## Ti2VCN2 (space group P-3m1, trigonal), -0.8% uniaxial deformation along [0001]
GFN1-xTB (tight binding) results
E(ε) − E(0): 0.478 meV per atom
σ (uniaxial, tension positive): -2.434 GPa

## PtBi4 (space group P4/nbm, tetragonal)
DFT (PBEsol) results
density of states at the Fermi energy: 0.446 states/eV per atom

## CaZnO2 (space group I41/amd, tetragonal)
GW (G₀W₀@PBEsol) results
calculated minimum direct band gap: 4.613 eV

## ZrNbCN (space group P4/mmm, tetragonal)
DFT (PBEsol) results
V/N: 11 A^3/atom